Simulation summary

[DD-PBE0 on HSE06 geometries] wurtzite OZn [P6_3mc], Cu-Li pair (CuZn–LiZn), charge -1, spin 1/2, about Cs symmetry, nucleus: Zn with 4 O at 1.94 to 1.99 Å, 3.13 Å from the atom with the most spin, mean of 2 alike: ⁶⁷Zn electric quadrupole coupling e²qQ/h = -7.76 MHz, integrated spin magnetization in the atom's Voronoi volume = 0.001 electrons
[DD-PBE0 on HSE06 geometries] α-Al2O3 [R-3c], C-Zn pair (CAl–ZnAl), charge +3, spin 3/2, about C3 symmetry, nucleus: Zn with 3 O at 1.88 Å, part of the defect, 5.19 Å from the atom with the most spin (remark: a state with opposed spins is lower; the ground state is unsure): ⁶⁷Zn electric quadrupole coupling e²qQ/h = 46.8 MHz, integrated spin magnetization in the atom's Voronoi volume = 0.000 electrons